First-principles data

RPBE at r2SCAN's lattice predicts that a bismuth–fluorine defect pair (Bi_{Si}–Fᵢ) in diamond cubic Si (charge 0, C3v symmetry, local vibrational mode: the only one, mainly a stretch of Si-F) has a harmonic vibrational frequency (64-site supercell, single k-point) of 528 cm⁻¹. RPBE at r2SCAN's lattice predicts that a carbon–carbon defect pair (C_{O}–C_{Si}) in alpha-quartz SiO₂ (charge +2, C1 symmetry, local vibrational mode: the 3rd highest of 4) (remark: its lab check passed, but had no case like this) has a harm. freq. of 1403 cm⁻¹. rev-vdW-DF2 predicts that the band of the rock of CH3 bonded to Si (the 3rd highest in wavenumber of 3 such; 2 modes per cell) at the reacting site after the step N-H* + SiMe3Cl → N-SiMe2Cl* + CH4 on β-Si₃N₄(0001) with NH₂ and NH coverages of 6.0 and 6.0 nm⁻² (1.5 nm² cell) (remark: such values missed their lab check in r2SCAN+rVV10; the product may have lower forms) has an intensity-weighted band centre (harmonic) of 690 cm⁻¹. HSE06 at r2SCAN's lattice gives a carbon–sulfur defect pair (C_{O}–S_{O}) in monoclinic HfO₂ (P2₁/c, #14) (charge -2, at a 4-fold site of O and a 3-fold site of O, C1 symmetry, local vibrational mode: the only one) (remark: its lab check passed, but had no case like this; may lie within the host's longitudinal optical band) a harm. freq. of 867 cm⁻¹. PBEsol predicts that the band of the bend of OH bonded to two Al and Mo (2 modes per cell) at the reacting site after the step O-H* + O-MoF5* → (O)2MoF4* + HF (earlier: MoF6 binds at O-H and loses F as HF) on hydroxylated (0001) surface of α-Al₂O₃ at a bridging OH coverage of 15.3 nm⁻² (1.4 nm² cell) (remark: such values missed their lab check in r2SCAN+rVV10; the product may have lower forms; less sure, as it couples to atoms that were held) has an intensity-weighted band centre (harmonic) of 676 cm⁻¹.